First-principles data

MEAM (force field) predicts that CoPt3 (C2/m) (+3.6% (001) biaxial strain, out-of-plane dimension fixed) has an E_strained − E_unstrained of 59.30 meV/atom and an average in-plane normal stress (+ tensile, − compressive) of 16.55 GPa.
PBEsol predicts that ZnAlPSe (R3m) (+0.8% biaxial strain parallel to (0001)) has an E_strained − E_unstrained of 1.108 meV/atom and an average in-plane normal stress (+ tensile, − compressive) of 1.248 GPa.
PET-OMAD-S (machine-learned potential) predicts that Si3C2 (Cm) (+1.6% biaxial strain parallel to (001)) has an E_strained − E_unstrained of 4.765 meV/atom and an average in-plane normal stress (+ tensile, − compressive) of 3.999 GPa.
r2SCAN predicts that In2Ti2O7 (C2/m) (-2% biaxial strain parallel to (001)) has an E_strained − E_unstrained of 7.594 meV/atom and an average in-plane normal stress (+ tensile, − compressive) of -4.512 GPa.